Task: estimate the r²SCAN+rVV10 result for SrAg2SnSe3S [P1].
Answer: hole mass (at 20° from [101]) 0.27 m_e, hole mass (at 20° from [110]) 0.31 m_e and hole mass (at 3° from [011]) 0.92 m_e

Q: What does r2SCAN give for Ru2CrMg [P4/mmm]?
A: The permittivity at 633 nm (ε1) is -1.9 and the permittivity at 633 nm (ε2) is 38.

Q: What does r2SCAN give for Al9Ir3La2 [C2/c]?
A: The volume is 17.5 Å³ per atom.

Q: What does r2SCAN give for Li7Nb8O24 [P1]?
A: The electron density of states mass is 7.2 m_e, the effective density of conduction states at 300 K is 4.8e+20 per cm³, the distance to the next conduction band of its spin is 2.58 eV, the distance to the conduction bottom of the other spin is 2.62 eV, the hole mass is 7.7 m_e and the hole density of states mass is 5.7 m_e.

Task: estimate the r2SCAN result for VCs2OF5 [I4mm].
Answer: electron effective mass 35.00 electron masses

Task: estimate the r2SCAN result for In2Au2Ac [I4/mmm].
Answer: volume 25.0 Å³ per atom

Task: estimate the r2SCAN result for IrScBi2O8 [Cmmm].
Answer: electrons per atom (filled shells, Ir 5d) 6.4, band centre from the Fermi level (filled shells, Ir 5d) -4.25 eV, electrons per atom (filled shells, O 2p) 4.9 and band centre from the Fermi level (filled shells, O 2p) -3.91 eV

Task: estimate the r²SCAN+rVV10 result for K2CaZr(C2O4)4·8H2O [I-4].
Answer: energy above hull 35 meV/atom, cohesive energy 4.89 eV/atom and density 2.12 g/cm³